First-principles data

BaSrAg2SbAs in C2/m
functional: r2SCAN meta-GGA
remark: doubtful
average electron effective mass: 0.32 m0

Cs$_2$PoI$_6$ in I4/m
functional: MVS
average electron effective mass: 0.35 m0

Zn$_3$Al$_2$S$_5$Se in R3
functional: r2SCAN meta-GGA
average electron effective mass: 0.23 m0

NaAgS in F$\bar{4}$3m
functional: DFT (PBEsol)
remark: doubtful: the gap is so narrow that the bands may be inverted
average electron effective mass: 0.06 m0

ordered AgGaSe₀.₅S₀.₅Te in C2
functional: r2SCAN+SOC
average electron effective mass: 0.11 m0

Ga$_4$AlSb$_3$As$_2$ in Imm2
functional: HSE06 hybrid DFT
average electron effective mass: 0.05 m0

HgTl$_2$PbCl$_4$ in C2/m
functional: DFT (PBEsol)
average electron effective mass: 0.35 m0

Lu$_2$CN$_2$O$_2$ in P6$_3$/mmc
functional: mBEEF
average electron effective mass: 0.65 m0